- amorphous Ge33Se47Te20: r2SCAN+rVV10 (remark: a learned potential made the glass) dens. 4.578 g cm⁻³, elastic modulus (E) 17.9 GPa, average coordination number 2.67, mean bond distance 2.461 Å, ΔE_form -0.126 eV/atom
- glassy arsenic-selenium-sulfur (38 at.% As, 29 at.% Se and 33 at.% S): r2SCAN with HSE06's shift (remark: a learned potential made the glass) index of refraction (n) for 1550 nm light 2.599
- amorphous Ga52Si28Ge20 oxide: r2SCAN with HSE06's shift (remark: a learned potential made the glass) index of refraction (n) for 633 nm light 1.713
- glassy Al-Si-Sc-O (cation ratio Al:Si:Sc = 47:35:18): r2SCAN (remark: a learned potential made the glass) energy of formation per atom -3.137 eV/atom
- glassy Si26.2Al15.4O24.6N33.9: r2SCAN with HSE06's shift (remark: a learned potential made the glass) computed Tauc gap 5.10 eV, index of refraction (n) for 633 nm light 1.868
- glassy Ta-Ti-O (cation ratio Ta:Ti = 50:50): r2SCAN+rVV10 (remark: a learned potential made the glass) dens. 6.184 g cm⁻³, elastic modulus (E) 103 GPa, mean coordination of the cations 5.67, mean bond distance 1.950 Å, ΔE_form -3.14 eV/atom
- glassy Si17.2Al16Y6.3O45.3N15.1: r2SCAN (remark: a learned potential made the glass) energy of formation per atom -2.628 eV/atom
- glassy As2S3: r2SCAN+D3 (remark: a learned potential made the glass) energy of formation per atom -0.0598 eV/atom
- glassy germanium-antimony-selenium (6 at.% Ge, 17 at.% Sb and 77 at.% Se): r2SCAN with HSE06's shift (remark: a learned potential made the glass) index of refraction (n) for 1550 nm light 2.974
- amorphous Si82Na10B8 oxide: r2SCAN with HSE06's shift (remark: a learned potential made the glass) computed Tauc gap 7.32 eV, index of refraction (n) for 633 nm light 1.478
- glassy germanium-tellurium-selenium (30 at.% Ge, 22 at.% Te and 48 at.% Se): r2SCAN+rVV10 (remark: a learned potential made the glass) dens. 4.597 g cm⁻³, elastic modulus (E) 17.5 GPa, average coordination number 2.62, mean bond distance 2.464 Å, ΔE_form -0.118 eV/atom
- glassy germanium-silicon-tellurium-selenium (15 at.% Ge, 21 at.% Si, 56 at.% Te and 8 at.% Se): r2SCAN+rVV10 (remark: a learned potential made the glass) dens. 4.672 g cm⁻³, elastic modulus (E) 19.9 GPa, average coordination number 2.71, mean bond distance 2.558 Å, ΔE_form -0.0137 eV/atom
- amorphous Ta50Ti43Nb7 oxide: r2SCAN+rVV10 (remark: a learned potential made the glass) dens. 6.019 g cm⁻³, elastic modulus (E) 97.3 GPa, mean coordination of the cations 5.56, mean bond distance 1.941 Å, ΔE_form -3.12 eV/atom
- glassy Zn-Ge-O (cation ratio Zn:Ge = 72:28): r2SCAN+rVV10 (remark: a learned potential made the glass) dens. 5.120 g cm⁻³, elastic modulus (E) 80.4 GPa, mean coordination of the cations 4.26, mean bond distance 1.929 Å, ΔE_form -1.64 eV/atom
- amorphous Ge20Ag10Te40Se30: r2SCAN with HSE06's shift (remark: a learned potential made the glass) index of refraction (n) for 1550 nm light 3.860
- glassy Si20.8La12.5Al8.3O29.2N29.2: r2SCAN+rVV10 (remark: a learned potential made the glass) dens. 4.265 g cm⁻³, elastic modulus (E) 119 GPa, mean coordination of the cations 4.86, mean bond distance 2.088 Å, ΔE_form -2.30 eV/atom
- glassy Hf-Si-Y-O (cation ratio Hf:Si:Y = 59:29:12): r2SCAN with HSE06's shift (remark: a learned potential made the glass) computed Tauc gap 5.76 eV, index of refraction (n) for 633 nm light 1.905
- glassy germanium-selenium (33 at.% Ge and 67 at.% Se): r2SCAN with HSE06's shift (remark: a learned potential made the glass; this method failed a lab check: Tauc gap, between like materials) computed Tauc gap 1.39 eV
- glassy molybdenum-tungsten-titanium-boron (38 at.% Mo, 12 at.% W, 10 at.% Ti and 40 at.% B): r2SCAN (remark: a learned potential made the glass) dens. 9.326 g cm⁻³, average coordination number 11.4, mean bond distance 2.575 Å, ΔE_form -0.151 eV/atom
- amorphous In80W20 oxide: r2SCAN with HSE06's shift (remark: a learned potential made the glass) computed Tauc gap 3.09 eV, index of refraction (n) for 633 nm light 2.082
- amorphous La50Zr31Hf19 oxynitride with 12% N: r2SCAN with HSE06's shift (remark: a learned potential made the glass) computed Tauc gap 3.83 eV, index of refraction (n) for 633 nm light 2.186
- amorphous Y37Si33Al30 oxynitride with 15% N: r2SCAN (remark: a learned potential made the glass) zero-frequency dielectric constant 11.2
- glassy germanium-arsenic-selenium-sulfur (6 at.% Ge, 9 at.% As, 72 at.% Se and 13 at.% S): r2SCAN with HSE06's shift (remark: a learned potential made the glass) index of refraction (n) for 1550 nm light 2.549
- glassy Si-Al-O (cation ratio Si:Al = 58:42): r2SCAN with HSE06's shift (remark: a learned potential made the glass) computed Tauc gap 6.48 eV, index of refraction (n) for 633 nm light 1.508